With r2SCAN, we obtain for PbCuEr(20-23) (space group P63mc) a surface energy γ of 1.27 J m-2.
With r²SCAN+U, we obtain for the (011) surface of BaNd2NiO5 (space group Immm) a surface energy γ of 1.04 J m-2.
Calculations on the (10-14) surface of ZrFe3Ge2 (space group P63/mmc) with r2SCAN yield a surface energy γ of 1.66 J m-2.
With r²SCAN+rVV10, we obtain for the (11-1) surface of SiC6P2H18Cl4 (space group P21/c) a surface energy γ of 0.14 J m-2.
With r2SCAN, we obtain for AuCa3N(100) (space group Pnma) a surface energy γ of 0.77 J m-2.
With r2SCAN, we obtain for Nb2Ti(311) (space group C2/m) a surface energy γ of 2.06 J m-2.
Calculations on delta-Al3FeSi2(010) (space group Pbcn) (without spin polarization) with PBEsol yield a surface energy γ of 1.66 J m-2.
With r2SCAN, we obtain for La12Y11ScO48(010) (space group Cm) a surface energy γ of 1.12 J m-2.
Calculations on PbPo2(001) (space group I4/mcm) with r²SCAN+rVV10 yield a surface energy γ of 0.38 J m-2.
Calculations on C6H5N3(001) (space group P21/m) with r2SCAN yield a surface energy γ of 0.04 J m-2.
With r²SCAN+U, we obtain for Nb8SnCo8Sr15O48(11-1) (space group C2) (without spin polarization) (remark: may be polar) a surface energy γ of 1.61 J m-2.
Calculations on Ga3Ru(100) (space group P42/mnm) with r²SCAN+rVV10 yield a surface energy γ of 1.79 J m-2.
Calculations on the (100) surface of SrBe8Cd7Si16As32 (space group I-4) with r2SCAN yield a surface energy γ of 1.39 J m-2.
With r2SCAN, we obtain for the (10-1) surface of Th4Ge3N2 (space group C2/m) a surface energy γ of 1.12 J m-2.
Calculations on MoLaO4(010) (space group C2/c) with r2SCAN yield a surface energy γ of 0.72 J m-2.
Calculations on the (110) surface of Cd2SnO4 (space group Pbam) with r2SCAN yield a surface energy γ of 1.34 J m-2.
With r2SCAN, we obtain for Ga8FeSc2(100) (space group P4/mmm) a surface energy γ of 1.19 J m-2.
Calculations on MoPtNbS7(20-3) (space group C2/m) with r²SCAN+D4 yield a surface energy γ of 0.43 J m-2.
With r2SCAN, we obtain for Ir2Ti2Y(102) (space group I4/mmm) a surface energy γ of 1.89 J m-2.
With r2SCAN, we obtain for the (11-22) surface of Ti5Sn3O (space group P63/mcm) a surface energy γ of 1.33 J m-2.
With r2SCAN, we obtain for BaSi4O9(11-21) (space group P321) a surface energy γ of 1.17 J m-2.
Calculations on AlZnSbTe(112) (space group Pmm2) with r2SCAN yield a surface energy γ of 0.46 J m-2.
Calculations on Zn4Ir(231) (space group I4/m) with r2SCAN yield a surface energy γ of 1.23 J m-2.
With r²SCAN+rVV10, we obtain for CdTl2Br2Cl2(101) (space group I4/mmm) a surface energy γ of 0.27 J m-2.